| crystal | space group | case | functional | remark | ΔE_sub [eV] |
|---|---|---|---|---|---|
| W3MoS2Se4Te2 | P3m1 | Br substituting for Se (site 3 of 4), 1 in 12 | LDA | doubtful: it includes the strain energy of another functional's geometry | 1.13 |